Computed values

- Li9Hf27N32 (space group R-3m, #166): r²SCAN net magnetic moment μ 0.00 Bohr magnetons per atom
- CuP15 (space group P21, #4): HSEsol net magnetic moment μ 0.00 Bohr magnetons per atom
- KGdN2H2 (space group R-3m, #166): HSE (remark: the magnetic order is undecided) net magnetic moment μ 0.00 Bohr magnetons per atom
- ReOsB3 (space group P63mc): r²SCAN net magnetic moment μ 0.00 Bohr magnetons per atom
- Mg4W3Mo2N10H2 (space group Cmcm, #63): r²SCAN+rVV10 net magnetic moment μ 0.00 Bohr magnetons per atom
- Ag2Ti4O9 (space group P-1, #2): GGA-PBEsol net magnetic moment μ 0.00 Bohr magnetons per atom
- Mg3VS4 (space group Cmmm, #65): r²SCAN net magnetic moment μ 0.00 Bohr magnetons per atom
- NaLiMgGeSe4 (space group I-4, #82): r²SCAN+rVV10 net magnetic moment μ 0.00 Bohr magnetons per atom
- Ge3Sb4O12 (space group I-43d, #220): r²SCAN net magnetic moment μ 0.00 Bohr magnetons per atom
- GaTeI (space group Pnnm, #58): r²SCAN net magnetic moment μ 0.00 Bohr magnetons per atom
- Bi9Sn8Te9 (space group C2/m): r²SCAN+rVV10 net magnetic moment μ 0.00 Bohr magnetons per atom
- MgNbO3 (space group P-3c1): r²SCAN net magnetic moment μ 0.00 Bohr magnetons per atom
- RbKNaInCl6 (space group P21): HSEsol net magnetic moment μ 0.00 Bohr magnetons per atom
- Zn8Be24PdTe31 (space group R3m, #160): r²SCAN net magnetic moment μ 0.00 Bohr magnetons per atom
- ZrTiIn2Si3Te (space group Cmcm): r²SCAN+rVV10 net magnetic moment μ 0.00 Bohr magnetons per atom
- hafnium(IV) nitride (Hf3N4) (space group P2/c, #13): r²SCAN net magnetic moment μ 0.00 Bohr magnetons per atom
- ScMgCu4 (space group F-43m, #216): r²SCAN net magnetic moment μ 0.00 Bohr magnetons per atom
- Ba3La9O15N (space group Pm, #6): r²SCAN net magnetic moment μ 0.00 Bohr magnetons per atom
- W9Tc11Zn3Si37 (space group P4): r²SCAN net magnetic moment μ 0.00 Bohr magnetons per atom
- terbium(III) sulfide (Tb2S3) (space group Pnma, #62): HSE (remark: 4f moments left out) net magnetic moment μ 0.00 Bohr magnetons per atom
- Ge2Ru3O10 (space group P-421m, #113): r²SCAN net magnetic moment μ 0.00 Bohr magnetons per atom
- Rb3La2AuS4 (space group R-3m): r²SCANh net magnetic moment μ 0.00 Bohr magnetons per atom
- CdPtO2(OH)2 (space group P21/c, #14): r²SCAN+rVV10 net magnetic moment μ 0.00 Bohr magnetons per atom
- LiAlSi7C8 (space group Cm, #8): r²SCAN+rVV10 net magnetic moment μ 0.00 Bohr magnetons per atom
- BiPdTe (space group P213): r²SCAN net magnetic moment μ 0.00 Bohr magnetons per atom
- epsilon-Cu3Sn (space group Cmcm, #63): r²SCAN net magnetic moment μ 0.00 Bohr magnetons per atom
- Sc4AsTe3 (space group Cmmm, #65): r²SCAN+rVV10 net magnetic moment μ 0.00 Bohr magnetons per atom
- Gd3SiON3H2 (space group Cmc21, #36): r²SCAN (remark: the magnetic order is undecided) net magnetic moment μ 0.70 Bohr magnetons per atom
- Li4Zn2InSbS8 (space group C2, #5): r²SCAN+rVV10 net magnetic moment μ 0.00 Bohr magnetons per atom
- CaFe4Si2 (space group P42/mnm, #136): r²SCAN net magnetic moment μ 1.38 Bohr magnetons per atom
- NbSe3Br (space group C2/m, #12): r²SCAN+rVV10 net magnetic moment μ 0.00 Bohr magnetons per atom
- Sc2Te2Se (space group P63/mmc, #194): r²SCAN net magnetic moment μ 0.00 Bohr magnetons per atom